Computed values

Pt<sub>5</sub>Cu<sub>7</sub> in P3m1, substitutional gallium impurity at the platinum site (Ga<sub>Pt</sub>) (site 2 of 5), 20% Ga-doped
functional: HSE06
DOS within ~0.4 eV of E<sub>F</sub>: 0.318 states/eV per atom

FrCuCl3 in C2/c
functional: HISS
calculated ε(lowest unoccupied) − ε(highest occupied): 3.498 eV
largest on-site spin moment: 0.698 μB

Ge4SeSTe2, sheet
functional: rMS-RPBEl
remark: doubtful: it includes the strain energy of another functional's geometry
enthalpy of mixing from the two-dimensional end members Ge<sub>2</sub>SeTe and Ge<sub>2</sub>STe of the same structure type: -0.961 meV atom⁻¹

Ca<sub>2</sub>Au<sub>2</sub>PSb (11-20) surface in P3m1, 4.4-Å-thick slab
functional: rev-vdW-DF2
E<sub>vac</sub> − E<sub>VBM</sub>: 3.75 eV

Hf2Ti2S5Se3 in Pm, neutral S vacancy (site 2 of 5), 24-atom cell
functional: r²SCAN+D3(BJ)
remark: doubtful: the cell, or its vacuum, may be too small for this result
mean outward displacement of first-shell atoms from the defect site: 0.242 Å
maximum host-atom displacement: 0.350 Å

K<sub>2</sub>NbSnO<sub>6</sub> in Fm-3m, substitutional arsenic impurity at the tin site (As<sub>Sn</sub>), 1/4 substitution
functional: HSE06
DOS within ~0.4 eV of E<sub>F</sub>: 0.325 states/eV per atom

IrCo<sub>2</sub>Al (110) surface in P4/mmm, 7.4-Å-thick slab
functional: PBEsol
remark: doubtful
DOS within ~0.2 eV of E<sub>F</sub>: 1.296 states/eV per atom

Zr<sub>2</sub>MoSi<sub>2</sub> in P4/mbm, neutral missing molybdenum atom (v<sub>Mo</sub>), 30-atom supercell, elemental reference states
functional: TPSS
remark: doubtful: it includes the strain energy of another functional's geometry
E<sub>f</sub>: 2.60 eV

CdPo in F-43m, neutral antisite polonium on the cadmium sublattice (Po<sub>Cd</sub>), 32-atom supercell
functional: HSE06
calculated largest gap near E<sub>F</sub>: 0.396 eV

K<sub>2</sub>SBr<sub>5</sub>Cl in I4mm
functional: PBEsol+D3(BJ)
remark: doubtful
orientationally averaged effective hole mass (harmonic average): 0.805 m₀

ramsdellite TiO<sub>2</sub> in Pnma, substitutional lithium impurity at the titanium site (Li<sub>Ti</sub>), 1/8 substitution
functional: PBEsol
substitution energy: 9.60 eV

Cd<sub>2</sub>HgZn<sub>2</sub>S<sub>5</sub> in Cm
functional: HSE06
mean atomic volume: 23.2 Å3/atom